triclinic Sr2LaRuO6 (space group #2) by DFT (PBEsol) → lattice constant a 5.755 Å, b-axis lattice constant 5.846 Å, c 5.953 Å, calculated density 5.859 g/cm³, mean NN distance 2.109 Å
Sr$_2$AgAuBi$_2$ (space group No. 115), -1% uniaxial strain along [100] by DFT (PBEsol) → calculated band gap E$_g$ 0.00 eV
Pt$_2$AgNiSi$_4$ (space group No. 6), +1.5% biaxial strain in the (001) plane by MACE-MPA-0 (machine-learned potential) → mean atomic volume 15.0 Å³/atom
LaCuGeI (space group No. 166) by optB88-vdW → D(E) averaged from about 0.2 eV below to about 0.2 eV above E$_F$ 0.468 states/eV per atom
cubic KTaO$_3$ by DFT (r2SCAN) → Poisson's ratio ν$_H$ in the Hill approximation 0.234, longitudinal wave speed c$_L$ in a polycrystal 7.458 km s⁻¹, polycrystalline transverse sound velocity 4.395 km s⁻¹, θ$_D$ from elastic constants 621.4 K; vs experiment: Poisson's ratio = 0.27, Debye temperature = 594 K (cubic perovskite, from elastic constants, low-temperature limit)
NaScAs$_2$O$_7$ (space group No. 5), +2% biaxial strain in the (001) plane by hybrid DFT (HSE06) → calculated minimum vertical band gap 5.706 eV, strain energy per atom 4.031 meV atom⁻¹, average in-plane normal stress (+ tensile, − compressive) 2.640 GPa
CaInVF$_6$ (space group No. 149), +1% uniaxial strain along [0001] by DFT (r2SCAN) → mean atomic volume 17.7 Å³/atom
Li$_6$TaBiO$_8$ (space group No. 42), -1% uniaxial strain along [010] by GW (G0W0@PBEsol) → calculated minimum vertical band gap 4.307 eV
SnTe$_2$ (space group No. 186), +3% uniaxial strain along [0001] by r2SCAN+D3(BJ) → lattice constant a 4.129 Å, c 13.12 Å, calculated density 6.413 g/cm³, mean NN distance 2.958 Å, distance from tin to the closest atom in its first coordination shell 2.955 Å, largest Sn–ligand distance in the first coordination shell 2.964 Å
Mg$_2$Hg$_2$SSe$_3$ (space group No. 156) by MACE-MPA-0 (machine-learned potential) → mean atomic volume 28.1 Å³/atom
Ge$_3$Si$_3$N$_8$ (space group No. 146), -1.5% uniaxial strain along [0001] by DFT (PBEsol) → mean atomic volume 10.5 Å³/atom
La$_4$BiS$_7$ (space group No. 115) by PET-OMat-S (machine-learned potential) → mean atomic volume 24.1 Å³/atom